Compound & Space group & Case & Method & Remark & Result \\
\hline
TaIr & Pmma & - & LAK & not checked against measurements; the lattice has imaginary phonons at 295 K in one or more functionals & product ρλ of resistivity and mean free path (constant mean free path, along a) 11.7 ×10⁻¹⁶ Ω m²; product ρλ of resistivity and mean free path (constant mean free path, along b) 6.44 ×10⁻¹⁶ Ω m²; product ρλ of resistivity and mean free path (constant mean free path, along c) 10.5 ×10⁻¹⁶ Ω m²; product ρλ of resistivity and mean free path (constant mean free path, averaged over directions) 8.94 ×10⁻¹⁶ Ω m² \\
BN & F-43m & Be on B's site next to Mg on B's site, charge -1, spin 1/2, about Cs symmetry, nucleus: N with 3 B at 1.50 to 1.52 Å and 1 Mg at 1.85 Å, 2.96 Å from the atom with the most spin & PBEsol on HSE06 geometries & - & isotropic ¹⁴N hyperfine coupling a 1.26 MHz; axial ¹⁴N hyperfine coupling b (A∥ = a + 2b) 2.65 MHz; quadrupole coupling eQVzz/h of ¹⁴N -2.77 MHz; net spin on the atom (in its Voronoi cell) 0.044 electrons \\
La on Ti's site in amorphous TiSi & - & mean over sites & r2SCAN meta-GGA & a learned potential made the glass & Bader charge of La 0.96 e; Bader volume of La 19.8 Å³; magnetic moment of La 0 μB; distance from La to its nearest atom 2.82 Å \\
hydroxylated (0001) slab of hexagonal La2O3 bearing 10.0 OH per square nanometer of surface & - & reaction O-H* + O-Zr(C5H5)(NMe2)2* → (O)2Zr(C5H5)(NMe2)* + HNMe2 (later ligand exchange; following O-H* + ZrCp(NMe2)3 → O-Zr(C5H5)(NMe2)2* + HNMe2; the grafted Zr is bonded to one O and one OH of the surface), 1.20 nm² cell & HSE06-D3(BJ)//r2SCAN+rVV10 & r2SCAN+rVV10 missed its lab check on barriers; may be largely strain; other bonds change too & activation barrier (from the start of the path) 0.27 eV; reverse barrier (from the adsorbed products) 0.41 eV \\
Ga-Zn-O in the amorphous phase (Ga:Zn at. ratio 1:5) & - & O atom (bonded to 4 Zn; 2.92 Å from the defect) (the lower in shift of 2 such) at an O vacancy holding one H (charge +1; as H on metal; the missing O was bonded to 5 Zn; nearest metals Zn at 1.9 Å, Zn at 2.3 Å, Zn at 2.3 Å, Zn at 2.4 Å and Zn at 2.7 Å) & r2SCAN meta-GGA & not checked against measurements; a learned potential made the glass; without the cell's charged background, about 0.2 eV higher per unit of positive charge; with the core hole its sign may differ & initial-state O 1s binding-energy shift (relative to its element's mean in the defect-free film) 0.09 eV; initial-state O 1s binding-energy shift (relative to the same atom without the defect) 0.19 eV \\
an O vacancy near the interface of monoclinic ZrO2(001) on amorphous SiO2 & - & 5.9 Å into the monoclinic ZrO2 from interface 2, at a site bonded to 3 Zr & HSE06 hybrid DFT & one site in one model; this method missed its lab check & isotropic Zr-91 hyperfine coupling of the atom with the most spin (charge state -1) -23.6 MHz \\
a-In–Ga–Zn–O with cation ratio In:Ga:Zn = 1:1:2 & - & Zn atom (bonded to 4 O; 3.46 Å from the defect) at an O vacancy holding one H (charge +1; as H on metal; the missing O was bonded to 1 In, 1 Ga and 2 Zn; nearest metals Ga at 1.8 Å, Zn at 2.2 Å, In at 2.5 Å, Zn at 2.9 Å and Ga at 3.2 Å) & r2SCAN meta-GGA & not checked against measurements; a learned potential made the glass; without the cell's charged background, about 0.2 eV higher per unit of positive charge; with the core hole its sign may differ & initial-state Zn 1s binding-energy shift (relative to its element's mean in the defect-free film) -0.39 eV; initial-state Zn 1s binding-energy shift (relative to the same atom without the defect) 0.17 eV \\
a-In–Ga–Zn–O with cation ratio In:Ga:Zn = 3:1:1 & - & O atom (bonded to 2 In and 1 Ga at 1.86 to 2.18 Å) (the lower in coupling of 2 such), defect-free, quenched sample 5 & r2SCAN meta-GGA & such values missed their lab check; a learned potential made the glass & quadrupole coupling C_Q of ¹⁷O 4.88 MHz; field-gradient asymmetry η 0.27 \\
vanadium disilicide (VSi2) & P6222, no. 180 & freestanding 1.07 nm thick membrane with (10-11) surface orientation, made, 23 atomic layers, both faces Si-terminated and cut 0.60 Å above the next Si layer & r2SCAN meta-GGA & not checked against measurements; magnetic here, unlike the bulk, perhaps spuriously & excess energy over the bulk crystal (0 K, surplus atoms referred to diamond Si) 0.320 eV/atom; excess energy per nominal surface area (0 K, surplus atoms referred to diamond Si) 2.20 J/m² \\
4H-SiC & P63mc & S on C's site next to a vacancy of Si, on the hexagonal site of C and the quasi-cubic site of Si, net spin 2 μB at charge 0 and 1 μB at charge -1 & HISS + one-dimensional multiphonon theory with HSE06 coupling & the spin is unsure; from an extrapolated curve; such values missed their lab check badly, and real capture can be far faster & direct multiphonon capture cross-section at 300 K (electron capture at charge 0) 8.3e-20 cm² \\
the reaction TiCpCl3(g) + 4 SiH2Cl2(g) → TiSi2(s) + CpH(g) + 2 SiCl2(g) + 7 HCl(g) & - & - & optB88-vdW//rev-vdW-DF2 & this method missed its lab check, putting depositions too far uphill & electronic reaction energy 9.46 eV; reaction free energy with each gas at 1 bar (200 °C) 6.08 eV; reaction free energy with each gas at 1 bar (300 °C) 5.42 eV; reaction free energy with each gas at 1 bar (400 °C) 4.76 eV \\
conversion of adsorbed OC(O)CHC(O)O and adsorbed oxygen into adsorbed OC(O)CC(O)O and adsorbed OH on Pt(111) & - & - & r2SCAN+rVV10//rev-vdW-DF2 & not checked against measurements & reaction energy (each species adsorbed separately) 0.29 eV \\
a-In–Ga–Zn–O with cation ratio In:Ga:Zn = 1:3:2 & - & O atom (bonded to 1 In and 3 Zn; to 1 In and 2 Zn without the defect; 3.14 Å from the defect) at an O vacancy (charge 0; the missing O was bonded to 2 In and 2 Zn; nearest metals Zn at 1.4 Å, In at 1.8 Å, Zn at 2.3 Å, In at 3.1 Å and Zn at 3.2 Å) & r2SCAN meta-GGA & not checked against measurements; a learned potential made the glass; with the core hole its sign may differ & initial-state O 1s binding-energy shift (relative to its element's mean in the defect-free film) 0.47 eV; initial-state O 1s binding-energy shift (relative to the same atom without the defect) 0.39 eV \\
bare β-Si3N4(0001) & - & O atom (bonded to C, and to Si of the surface; O-C 1.34 Å, O-surface Si 1.65 Å) of intact adsorbed dicobalt hexacarbonyl tert-butylacetylene, coverage 0.67 per nm² & r2SCAN on r2SCAN+rVV10 geometries & the surface is metastable, as it has a lower form; partly dissociated, with a bond stretched by over 18%; at best metastable, as a reacted form is lower; a bond of the surface opens & Bader charge of O (ground state) -1.39 e; Bader charge of O (with the core hole, counting its charge) -0.81 e; adsorbate's gain of Bader electrons with the core hole (which overstates the charge transfer) 0.33 \\
antiferrodistortive strontium titanate & - & Tc incorporated on the Ti sublattice (Tc_Ti), charge +2, spin 1/2, about C1 symmetry, nucleus: O with 1 Tc at 1.87 Å, 1 Ti at 2.13 Å and 2 Sr at 2.73 to 2.75 Å, 1.87 Å from the atom with the most spin & HSE06 hybrid DFT & some of the distortion may be the host's own & isotropic ¹⁷O hyperfine coupling a -6.56 MHz; axial ¹⁷O hyperfine coupling b (A∥ = a + 2b) -16.9 MHz; net spin on the atom (in its Voronoi cell) 0.100 electrons; net s spin on the atom (in its PAW sphere) 0.001 electrons; net p spin on the atom (in its PAW sphere) 0.073 electrons \\
the gas-phase oxidative addition Pt(CH3)2(cod) + HF → PtH(CH3)2(cod)F & - & cod: 1,5-cyclooctadiene & transition-state theory with Eckart tunneling on ωB97M-V//ωB97X-D3(BJ) & this method missed its lab check on rates; a far lower saddle may exist; may be far slower at low pressure & log10 of the reaction probability per collision (100 °C, high-pressure limit) -27.6; log10 of the reaction probability per collision (200 °C, high-pressure limit) -22.6; log10 of the reaction probability per collision (300 °C, high-pressure limit) -19.2; log10 of the reaction probability per collision (400 °C, high-pressure limit) -16.8 \\
the aqueous cleavage of the B-O bond of BF2-OSi(OH)3 (a cluster model of borosilicate glass) by two HF & - & 3 further explicit waters, etchant at 1 mol/L, its parts already together, associative path & ωB97M-V/SMD//B3LYP-D4 & this method missed its lab check; no saddle was found, so a constrained structure stands in for it & electronic energy of the third transition state relative to the separated reactants (B-O breaks) -16.8 kJ/mol \\
gas-phase reaction TiCl4 + NH3 → TiCl3(NH2) + HCl & - & - & ωB97M-V//PBE0-D3(BJ) & not checked against measurements & Gibbs energy of reaction at 700 K and 1 bar 39 kJ/mol \\
cleavage of TiBr4* into TiBr3* + Br* on an Al3Ti(110) slab terminated by Al and pre-covered by 7.1 CH3 per nm² & - & 1.4 nm² cell & harmonic transition-state theory on RPBE//rev-vdW-DF2 & an adsorbed state may be short-lived; the layer has a lower arrangement that the search missed; the search may have missed a lower arrangement of the layer; the layer is metastable; getting through the layer probably has a higher barrier; may be too fast, as any rise to the separated fragments isn't counted; the reactant is unbound in this method, so this means little & log10 of the forward rate constant in s⁻¹ (200 °C) -25.5; log10 of the forward rate constant in s⁻¹ (300 °C) -19.0; log10 of the forward rate constant in s⁻¹ (400 °C) -14.5 \\
Ca+Ti co-substituted rocksalt Al0.75Sc0.25N (cation-site fractions: 8.33% Ca, 8.33% Ti) & - & stress-free, one quasi-random Al28Sc12Ti4Ca4N48 cell & HSE06 on r2SCAN+rVV10 geometries & the same calculation in r2SCAN+rVV10 missed its lab check & energy relative to the wurtzite phase 127.3 meV per formula unit \\
a-In–Ga–Zn–O with cation ratio In:Ga:Zn = 3:1:2 & - & Zn atom (bonded to 4 O; 2.46 Å from the defect) at interstitial H (charge -1; as a hydroxyl; nearest metals Ga at 2.3 Å, Zn at 2.5 Å, In at 2.6 Å, In at 2.8 Å and Zn at 2.8 Å) & r2SCAN meta-GGA & not checked against measurements; a learned potential made the glass; it may ionize in a larger cell; metals trap two of the electrons, and in HSE06 such forms are almost never as stable as charge +1; without the cell's charged background, about 0.2 eV higher per unit of positive charge; with the core hole its sign may differ & initial-state Zn 1s binding-energy shift (relative to its element's mean in the defect-free film) 0.06 eV; initial-state Zn 1s binding-energy shift (relative to the same atom without the defect) 0.28 eV \\
AlLuSi & Cmcm, no. 63 & (111) top surface, current along [1-10], single crystal with fully diffuse surfaces & r2SCAN + a Boltzmann size-effect model & not checked against measurements; its bulk resistivity comes from a calculation that missed its lab check & square-wire resistivity at 295 K (5 nm wide) 85.5 μΩ cm; square-wire resistivity at 295 K (10 nm wide) 54.1 μΩ cm; square-wire resistivity at 295 K (20 nm wide) 38.4 μΩ cm \\
gas-phase reaction Al(CH3)Cl2 → Al(CH3)Cl + Cl & - & - & a collision-limit estimate on ωB97M-V//PBE0-D3(BJ) with Lindemann falloff & not checked against measurements & log10 of an upper bound on the rate constant in s⁻¹ (300 °C, in 100 Pa of N2) -29.2 \\
Ge vacancy near the SiO2/Si0.75Ge0.25(110) interface (Si0.75Ge0.25 strained to Si) & - & 2.8 Å into the Si0.75Ge0.25 from interface 1, at a site bonded to 4 Si & HISS & one site in one model; a nearby site is lower; a lower state of another sort isn't counted; includes a wider rearrangement of the stack; not converged with the cell's size; the same calculation in HSE06 missed its lab check & effective correlation energy U (charge 0) 1.20 eV; effective correlation energy U (charge -1) 0.39 eV \\